Computed values

[r²SCAN] ZnTe, Cl_Te–H_i, charge 0, C2v symmetry, atom: the defect's H, with 2 Zn as neighbours: ∠(Zn–H–Zn) = 180 degrees